DFT results

At the PBEsol ΔSCF on r²SCAN+rVV10 geometries level, an F atom (bonded to 2 Hf of the surface) of reacted F2 (split into 2 × F (on Hf)) on amorphous HfO2 with 6.7 F atoms/nm² (adsorption density 0.84 nm⁻²) (remark: not checked against measurements; one small patch, and a learned potential made the glass; the surface is metastable, as it has a lower form; other products may be lower) shows a core-level F 1s binding-energy shift (relative to F bonded to F in gaseous F2) of -6.76 eV.